Computed values

gaseous Ti(CH3O)I3 was studied in ωB97X-D3(BJ), where its dipole moment equals 3.59 D.
An O atom (bonded to 1 In and 3 Zn; 3.28 Å from the defect) at an O vacancy (charge +2; the missing O was bonded to 1 In, 1 Ga and 2 Zn; nearest metals In at 2.2 Å, Ga at 2.4 Å, Zn at 2.4 Å, Zn at 2.5 Å and In at 3.6 Å) in a-InGaZnO4 (cooling rate 270 K/ps) was studied in r²SCAN (remark: not checked against measurements; a learned potential made the glass; without the cell's charged background, about 0.2 eV higher per unit of positive charge; with the core hole its sign may differ), where its O 1s BE shift (initial state only) vs. mean O BE of the defect-free film equals -0.11 eV and its initial-state O 1s core-level binding energy shift relative to the same atom in the defect-free structure equals 0.09 eV.
Ir(CO)2(acac) adsorbed on the (111) facet of Ir (acac: acetylacetonate) was studied in detailed balance with unit sticking on optB88-vdW//rev-vdW-DF2 (remark: the same calculation in rev-vdW-DF2 missed its lab check on binding energies), where its log10 k_des (s⁻¹) at 200 °C equals -13.0, its log10 k_des (s⁻¹) at 300 °C equals -7.5 and its log10 k_des (s⁻¹) at 400 °C equals -3.7.
Within LDA, polar orthorhombic (Pca21) Hf0.5Zr0.5O2 with Si on 6.25% of the cation sites (stress-free, one quasi-random Hf15Zr15Si2O64 cell, single domain, axis 1 the long one and 3 along the polarization as counted from fluorite) (remark: not checked against measurements) is found to have an elastic stiffness coefficient c44 (Voigt notation) of 69 GPa, an elastic stiffness coefficient c55 (Voigt notation) of 37 GPa and an elastic stiffness coefficient c66 (Voigt notation) of 99 GPa.
Within r²SCAN, an O atom (bonded to 2 In, 1 Ga and 1 Zn; 3.82 Å from the defect) at an O vacancy (charge +2; the missing O was bonded to 3 In and 1 Zn; nearest metals In at 2.3 Å, In at 2.3 Å, Zn at 2.6 Å, In at 2.6 Å and In at 3.7 Å) in amorphous InGaZnO_x (In/Ga/Zn molar ratio 5/1/3) (remark: such values missed their lab check; a learned potential made the glass) is found to have a ¹⁷O NMR quadrupolar coupling parameter C_Q of 1.97 MHz and a η_Q of 0.46.
A titanium interstitial in 4H-carborundum in P6_3mc, #186 (4H polytype, charge +3, spin 1/2, about Cs symmetry, nucleus: C with 4 Si at 1.90 to 2.04 Å and 1 Ti at 2.06 Å, 2.06 Å from the atom with the most spin, mean of 2 alike) was studied in HSE, where its A_iso(¹³C) equals -1.86 MHz, its dipolar ¹³C hyperfine coupling constant T (A∥ = a_iso + 2T) equals 5.77 MHz, its Voronoi atomic spin population ρ equals 0.061 electrons and its p-orbital spin population in the atom's PAW sphere equals 0.026 electrons.
Within harmonic transition-state theory on r2SCAN+rVV10//rev-vdW-DF2, dissociation of adsorbed CH3N(CH2)CH3 into CH3N(CH2)CH2* and H* on Al-terminated RuAl(100) (remark: the same calculation in rev-vdW-DF2 missed its lab check on barriers) is found to have a log₁₀ of the forward rate constant k_f (s⁻¹) at 200 °C of -0.9, a log₁₀ of the forward rate constant k_f (s⁻¹) at 300 °C of 1.4, a log₁₀ of the forward rate constant k_f (s⁻¹) at 400 °C of 3.0 and a log10 of the reverse rate coefficient in s⁻¹ per surface site at 300 °C, for unit coverages of the reacting species of 3.9.
PtPb3Bi in P4_2/mnm, #136 (r²SCAN geometry) was studied in PBEsol + Boltzmann transport with a constant mean free path (remark: the same calculation in r2SCAN missed its lab check; without dispersion, so weakly bound layers or chains may lie too far apart; the mean Hall coefficient's sign depends on the scattering that is assumed), where its normal Hall coefficient at 295 K (low field along a, negative for n-type conduction) equals 2.03 ×10⁻¹⁰ m³/C, its ordinary part of the weak-field Hall coefficient at 295 K for H//c (R_H < 0 if electron-like) equals -2.98 ×10⁻¹⁰ m³/C and its 295 K ordinary Hall coeff. (low field, avg. over directions, − for electrons, + for holes) equals 0.360 ×10⁻¹⁰ m³/C.